Simulation summary

## MgCd3S4 (P-43m)
r2SCAN+rVV10 results
net moment: 0.00 μB per atom

## half-Heusler MnCoSb (F-43m)
r2SCAN meta-GGA results
bulk modulus: 103 GPa

## Fe3Sn7 (Im-3m)
r2SCAN meta-GGA results
energy of formation: 0.23 eV per atom

## Ti3SnB (Pm-3m)
r2SCAN meta-GGA results
calculated band gap: 0.00 eV